ordered Sn0.2Si0.8C (space group Cm, monoclinic), B_C (site 2 of 5), sublattice concentration 1/15 by LDA (remark: doubtful: it includes the strain energy of another functional's geometry) → ΔE_sub 1.51 eV
CdZn3Se3Te (space group R3m), In substituting for Cd, 1 in 4 by HSE06 (remark: doubtful: it includes the strain energy of another functional's geometry) → ΔE_sub 1.38 eV
Be2H4BNO3F2 (space group R3), Si substituting for B, 1 in 4 by r2SCAN+rVV10 → ΔE_sub 2.10 eV
Pb6STe5 (space group P-3m1, trigonal), Sb_Pb (site 2 of 3), sublattice concentration 1/24 by SevenNet-l3i5 (machine-learned potential) → ΔE_sub 0.79 eV
InGa3Te3Se (space group P3m1, trigonal), As_Se, sublattice concentration 1/4 by LDA (remark: doubtful: it includes the strain energy of another functional's geometry) → ΔE_sub 1.20 eV
RuRhNiAl3 (space group P4mm, tetragonal), Cd_Al (next to 6 Al, 4 Ni and 4 Ru), sublattice concentration 1/12 by PBEsol → ΔE_sub 2.21 eV
zinc sulphide (ZnS) (space group P3m1, trigonal), Ta_Zn (site 2 of 8), sublattice concentration 1/24 by PET-OMat-S+D3(BJ) (machine-learned potential) → ΔE_sub 3.13 eV
rocksalt lead telluride (space group Fm-3m, cubic), Zn_Pb, sublattice concentration 1/16 by r²SCAN → ΔE_sub 0.59 eV
cubic double perovskite strontium aluminum niobate, Au_Al, sublattice concentration 1/4 by LDA (remark: doubtful: it includes the strain energy of another functional's geometry) → ΔE_sub 10.38 eV
Pb3SnS4 (space group Pm, monoclinic), Sb_Sn, sublattice concentration 1/4 by r2SCAN+rVV10 (remark: doubtful: this method may have relaxed the cell to another structure than the given one) → ΔE_sub 1.07 eV
BaCrS2 (space group P4/nmm, tetragonal), La_Ba, sublattice concentration 1/8 by PBEsol (remark: doubtful: it includes the strain energy of another functional's geometry) → ΔE_sub 0.42 eV
Y2HfO5 (space group C2/c), In substituting for Hf, 1 in 4 by r²SCAN (remark: doubtful) → ΔE_sub 8.31 eV